Simulation summary

Compound & Space group & Case & Functional & Remark & Result \\
\hline
Tb-doped m-Hf0.5Zr0.5O2 (P21/c), 12.5 cat% Tb, with 3.12% compensating O vacancies & - & unstressed, disorder represented by a single Hf14Zr14Tb4O62 quasirandom cell & DFT (LDA) & not checked against measurements & mean optical dielectric constant 5.00 \\
ScAl(110) surface (CsCl prototype) with one oxygen adatom per simulation cell & - & surface cell area 128 Å² & DFT-r2SCAN & the bare face reconstructs in this cell & average Al–O bond length between deposited atoms and the substrate 1.85 Å; average Sc–O bond length between deposited atoms and the substrate 2.00 Å \\
CH3NCH2(a) → CH3NCH(a) + H(a) on the (110) face of CsCl-prototype RuSi terminated by both Ru and Si & - & - & r²SCAN+rVV10//rev-vdW-DF2 & not checked against measurements & reaction energy with each species adsorbed separately 0.14 eV \\
α-aluminum(III) oxide & - & hydrogen interstitial (H_i), using elemental reference phases for the atomic chemical potentials & r²SCAN with HSE06 band edges & not checked against measurements & formation energy (E_F = E_g/2) 1.77 eV; stable charge state q at midgap E_F 1 e \\
gaseous PdO2 & - & name: palladium dioxide & PBE0-D3(BJ)//ωB97X-D3(BJ) & a ground state's spin is unsure & electronic spin-state splitting E_quintet − E_triplet 0.14 eV \\
oxidative addition Rh(CH2CHCH2)(CO)2(g) + H2O(g) → RhH(CH2CHCH2)(OH)(CO)2(g) & - & - & CCSD(T)//ωB97X-D3(BJ) & the same calculation in ωB97M-V missed its lab check on transition metals' reaction enthalpies; a species has a lower, rearranged form & Δ_rH(298 K) 100.0 kJ/mol \\
amorphous HfO2 between W(110) electrodes & - & O atom (bonded to 3 Hf at 2.04 to 2.27 Å; 3.5 Å into the amorphous HfO2 from the electrode's outer plane) in a stack & DFT-r2SCAN & one small model of the interface; the stack has a lower, rebuilt form & oxygen net charge from Bader partitioning of the ground-state density -1.38 e; on-site electron population difference, core-hole state minus ground state, in bands within ~1 eV of E_F -0.01 \\
NbN & P-6m2 & Al on Nb's site, rich limits set by the pure elements or spontaneous vacancies, ignoring other compounds & RPBE on r²SCAN geometries & not checked against measurements & heat of solution of bulk aluminum at the Nb-rich limit 2.40 eV; heat of solution of bulk aluminum at the N-rich limit 0.49 eV \\
reaction HfF2Cl2(g) + e⁻ → HfFCl2⁺(g) + F⁻(g) + e⁻ & - & - & ωB97M-V//ωB97X-D3(BJ) & not checked against measurements & thermodynamic threshold (T = 0 K) 11.40 eV \\
Ta-doped 2H-MoSe2 (P63/mmc, 12.5% of Mo sites substituted, 2.0×10²¹ cm⁻³) & - & bulk layered structure, periodically repeated neutral impurities, r2SCAN+rVV10 lattice of the pure host, spin-orbit coupling not included & TASK on r²SCAN+rVV10 geometries & not checked against measurements & Fermi-surface band velocity as a fraction of the undoped band's, corrected for folding by the dopant superlattice 1.03; Bloch character of the unfolded band at the Fermi energy 83 %; proportion of the band's wavefunction weight on Ta sites at E = E_F 6.7 %; site-projected band weight at the Fermi surface (replaced atom, before doping) 9.5 % \\
cubic boron monoarsenide & F-43m, No. 216 & silicon interstitial (Si_i), charge state +2, free-carrier scattering neglected, defect concentration 1 × 10²⁰ cm⁻³ & HSE06 (partly with r²SCAN force constants) + T-matrix and Boltzmann transport & the same calculation in r2SCAN missed its lab check on dopants that give free carriers; from a small supercell, whose images affect the defect strongly & k_L (T = 300 K, boundary scattering length 20 nm) 15.9 W/m-K; k_L (T = 300 K, boundary scattering length 100 nm) 35.8 W/m-K; k_L (T = 300 K, boundary scattering length 1000 nm) 70.6 W/m-K \\
amorphous In-Ga mixed oxide with a molar In-to-Ga ratio of 3:1 & - & O atom (bonded to 2 In and 1 Ga; 2.52 Å from the defect) at an O vacancy holding one H (charge -1; as H on metal; the missing O was bonded to 1 In and 2 Ga; nearest metals Ga at 1.7 Å, Ga at 1.9 Å, In at 2.0 Å, In at 3.2 Å and Ga at 3.2 Å) & DFT-r2SCAN & not checked against measurements; a learned potential made the glass; it may ionize in a larger cell; metals trap two of the electrons, and in HSE06 such forms are almost never as stable as charge +1; without the cell's charged background, about 0.2 eV higher per unit of positive charge; with the core hole its sign may differ & O 1s binding energy shift without final-state effects, relative to the O average in the defect-free film -0.11 eV; initial-state ΔBE(O 1s) vs. the same atom without the defect -0.02 eV \\